intermediate of the gas-phase ligand exchange Si(OCH3)4 + SiH3N(CH3)2 → Si(N(CH3)2)(OCH3)3 + SiH3OCH3, singlet, with both the old and the new bonds by ωB97X-D3(BJ) -> ΔS with respect to the free reactants at 298 K and 1 bar -222.2 J/(mol K), sum of Hirshfeld charges on the atoms of the first reactant -0.10 e
intermediate of the gas-phase oxygen transfer Ru(CO)3 + N2O → RuO(CO)3 + N2, singlet, in which the incoming O or N is bound to a CO's carbon, off the path by ωB97X-D3(BJ) -> ΔS with respect to the free reactants at 298 K and 1 bar -150.1 J/(mol K), d(Ru–N) of the additional bond between the reactants 2.11 Å, Ru–N Mayer BO (additional inter-reactant bond) 0.28, d(C–O) of the additional bond between the reactants 1.19 Å, C–O Mayer BO (additional inter-reactant bond) 1.99, sum of Hirshfeld charges on the atoms of the first reactant 0.12 e